Computed values

Formula, Symmetry, Case, Functional, Result
trigonal titanium platinum selenide TiPt₂Se₆, P3̄m1, at 6 GPa, rVV10, DOS within ~0.2 eV of E_F 0.304 states/eV per atom
rhombohedral yttrium nitride Y₃N₂, R3̄m, -, DFT-PBEsol, DOS within ~0.2 eV of E_F 0.650 states/eV per atom; ħω_p (directional average) 2.981 eV; Drude plasma frequency for light polarized in the basal plane 3.492 eV; unscreened plasma frequency along c 1.507 eV; orientationally averaged ρλ figure of merit 18.36 10⁻¹⁶ Ω m²; product of resistivity and electron mean free path in the ab plane 13.34 10⁻¹⁶ Ω m²
famatinite (Cu₃SbS₄), -, +2.4% biaxial strain in the (100) plane, r²SCAN+SOC, DOS within ~0.2 eV of E_F 0.167 states/eV per atom; total energy per atom referenced to zero strain 5.572 meV atom⁻¹; mean biaxial stress (tension positive) 1.938 GPa
hexagonal Y-Hf-Al compound YHfAl₆, P6̄m2, -, MGGAC, DOS within ~0.2 eV of E_F 0.255 states/eV per atom